According to rev-vdW-DF2, Pt(111) with adsorbed CH3C(CH2)NH2 has a shortest adsorbate-to-substrate C–Pt bond distance of 2.08 Å, a shortest adsorbate-to-substrate N–Pt bond distance of 2.12 Å, a d_max(C-C) within the adsorbate of 1.52 Å and a C–N bond length in the adsorbate of 1.49 Å.